Calculated properties

Q: What does r²SCAN+rVV10 give for V(110) on BaO-ended BaZrO3(001) (cubic perovskite structure) (remark: this method failed a lab check: a work of adhesion's change between two substrates)?
A: The interface separation energy is 1.31 J m⁻², the work of adhesion (capped at twice the metal surface energy) is 1.31 J m⁻² and the contact angle θ is 124 degrees.

Q: What does r²SCAN+rVV10 give for F-43m GaN(110) on Pa-3 MgSe2(110), fit 2?
A: The work of separation per unit area is 1.06 J m⁻², the shortest interatomic distance across the interface is 2.01 Å and the dipole potential step across the interface is -0.0699 eV.

Task: estimate the r²SCAN+rVV10 result for Au(001) on SrO(001) (rock salt structure) (remark: this method failed a lab check: a work of adhesion's change between two substrates).
Answer: interface separation energy 0.880 J m⁻², work of adhesion (capped at twice the metal surface energy) 0.881 J m⁻² and contact angle θ 112 degrees

Task: estimate the r²SCAN+rVV10 result for a beryllium(0001)/bismuth indate (110) stack (remark: this method failed a lab check: work of separation).
Answer: work of separation per unit area 2.06 J m⁻²

Q: What does r²SCAN+rVV10 give for I-42d AgInSe2(110) on Fm-3m RbH(100), fit 3?
A: The work of separation per unit area is 0.573 J m⁻², the shortest interatomic distance across the interface is 1.75 Å and the dipole potential step across the interface is 1.49 eV.

Q: What does r²SCAN+rVV10 give for a Ta5N6(10-10)/calcium tungstate (001) stack (remark: this method failed a lab check: work of separation)?
A: The work of separation per unit area is 2.24 J m⁻².

Task: estimate the r²SCAN+rVV10 result for a Pd7Se4(110)/cobalt monosilicide (111) stack.
Answer: work of separation per unit area 2.93 J m⁻², shortest interatomic distance across the interface 2.25 Å and contact potential difference V_CPD 0.0290 eV

Task: estimate the r²SCAN+rVV10 result for Fm-3m Ag(111) on P-3c1 Mg4Ta2O9(0001) (remark: this method failed a lab check: work of separation).
Answer: work of separation per unit area 0.809 J m⁻²

Task: estimate the r²SCAN+rVV10 result for Cmce P(010) on Pnma LaGaO3(100).
Answer: work of separation per unit area 0.460 J m⁻², shortest interatomic distance across the interface 2.67 Å and dipole potential step across the interface -0.135 eV

Task: estimate the r²SCAN+rVV10 result for P4/mmm FePt(100) on Fd-3m LaRh2(110), fit 3.
Answer: work of separation per unit area 4.34 J m⁻², shortest interatomic distance across the interface 2.71 Å and contact potential difference V_CPD 0.834 eV

Task: estimate the r²SCAN+rVV10 result for a ditungsten carbide (111)/Sr3SiO(010) stack (remark: this method failed a lab check: work of separation).
Answer: work of separation per unit area 2.16 J m⁻²

Task: estimate the r²SCAN+rVV10 result for Pnma MoO3(100) on P-3m1 SrMg2N2(0001).
Answer: work of separation per unit area 1.24 J m⁻², shortest interatomic distance across the interface 2.00 Å and dipole potential step across the interface 3.55 eV

Q: What does r²SCAN+rVV10 give for a tellurium dioxide (101)/yttrium oxyfluoride (0001) stack, fit 3?
A: The work of separation per unit area is 0.290 J m⁻², the shortest interatomic distance across the interface is 2.43 Å and the dipole potential step across the interface is -0.0159 eV.

Task: estimate the r²SCAN+rVV10 result for an YNiBi(100)/magnesium oxide (100) stack.
Answer: work of separation per unit area 0.846 J m⁻², shortest interatomic distance across the interface 1.95 Å and dipole potential step across the interface 1.30 eV

Task: estimate the r²SCAN+rVV10 result for a ThIr5(11-21)/copper(111) stack, fit 2.
Answer: work of separation per unit area 3.76 J m⁻², shortest interatomic distance across the interface 2.53 Å and contact potential difference V_CPD -0.109 eV

Q: What does r²SCAN+rVV10 give for Fm-3m SnF3(110) on P63/mmc MoSe2(0001)?
A: The work of separation per unit area is 0.210 J m⁻², the shortest interatomic distance across the interface is 3.08 Å and the dipole potential step across the interface is 0.109 eV.

Task: estimate the r²SCAN+rVV10 result for a ThIr5(10-10)/nickel monoaluminide (110) stack.
Answer: work of separation per unit area 3.44 J m⁻², shortest interatomic distance across the interface 2.34 Å and contact potential difference V_CPD 0.710 eV

Q: What does r²SCAN+rVV10 give for a Ba2ZnN2(110)/molybdenum diselenide (0001) stack?
A: The work of separation per unit area is 0.549 J m⁻², the shortest interatomic distance across the interface is 3.43 Å and the dipole potential step across the interface is -1.47 eV.

Task: estimate the r²SCAN+rVV10 result for a Cr5B3(112)/dititanium oxide (10-10) stack.
Answer: work of separation per unit area 5.37 J m⁻², shortest interatomic distance across the interface 2.11 Å and contact potential difference V_CPD 1.48 eV

Task: estimate the r²SCAN+rVV10 result for a Nb3Pt(111)/Mn5Ge3(0001) stack.
Answer: work of separation per unit area 3.92 J m⁻², shortest interatomic distance across the interface 2.43 Å and contact potential difference V_CPD 0.197 eV

Task: estimate the r²SCAN+rVV10 result for a nickel monoaluminide (110)/LuMg(100) stack.
Answer: work of separation per unit area 2.84 J m⁻², shortest interatomic distance across the interface 2.58 Å and contact potential difference V_CPD 1.62 eV

Task: estimate the r²SCAN+rVV10 result for a sodium(110)/Pt2Te3(0001) stack.
Answer: work of separation per unit area 0.870 J m⁻², shortest interatomic distance across the interface 3.06 Å and contact potential difference V_CPD -1.75 eV

Task: estimate the r²SCAN+rVV10 result for Os(0001) on La2SiO5(−101) (X1 oxyorthosilicate structure) (remark: this method failed a lab check: a work of adhesion's change between two substrates).
Answer: interface separation energy 1.31 J m⁻², work of adhesion (capped at twice the metal surface energy) 1.31 J m⁻² and contact angle θ 130 degrees

Task: estimate the r²SCAN+rVV10 result for an YPd3(111)/tetragonal molybdenum dioxide (101) stack.
Answer: work of separation per unit area 2.28 J m⁻² and shortest interatomic distance across the interface 2.28 Å